r²SCAN gives a neutral missing Sr atom in Sr₃InO in Pm3̄m, cubic (40-atom cell, from the pure elements) (remark: doubtful) an energy of formation of 1.9 eV.
r²SCAN gives a Fe-on-Co substitution in LaRh₂CoB in P2/m, monoclinic (1 in 6) a ΔE_sub of 0.5 eV.